With GGA-PBEsol, we obtain for Ti$_{3}$IrAgIn$_{3}$ (P$\bar{6}$, no. 174) a lowest zone-center optical phonon frequency (negative if imaginary) of 74.88 cm⁻¹.

Calculations on K$_{2}$HSeI (P2$_{1}$/m, no. 11) with r²SCAN yield an electron band mass of 0.37 m0.

Calculations on BaSrGa2Si2 (Pmm2) with HSE yield a DOS within ~0.4 eV of E$_{F}$ of 0.339 states/eV per atom and an energy of mixing ΔE$_{mix}$ (reference states: SrGaSi and BaGaSi, both in space group P$\bar{6}$m2) of 7.793 meV/atom.

Calculations on GaAlP2 (C2/m) with GGA-PBEsol (remark: doubtful) yield a static k value of 13.2.

With PBEsol+DMFT, we obtain for NbW (Pm$\bar{3}$m, no. 221) a max. long-lived d moment (PM state) of 0.034 μ_B, a max. instantaneous d moment of 1.703 μ_B and a ratio of the quasiparticle effective mass to the band mass of 1.031.

Calculations on CaAuZn$_{2}$Si (I4mm, no. 107) with GGA-PBEsol yield an E$_{f}$ of -0.47 eV per atom.

With r2SCAN+rVV10, we obtain for Sr$_{2}$Sb$_{2}$O$_{2}$S$_{3}$ (C2/m, no. 12) (-2.4% biaxial strain in the (001) plane) an E$_{strained}$ − E$_{unstrained}$ of 9.925 meV/atom and a ⟨σ$_{∥}$⟩ (tension positive) of -3.185 GPa.

With BEEF-vdW, we obtain for MAX-phase Zr$_{2}$InN (+0.75% uniaxial strain along [0001]) a DOS within ~0.2 eV of E$_{F}$ of 0.423 states/eV per atom, an E$_{strained}$ − E$_{unstrained}$ of 0.448 meV/atom and a longitudinal stress in uniaxial tension (+) or compression (−) of 1.227 GPa.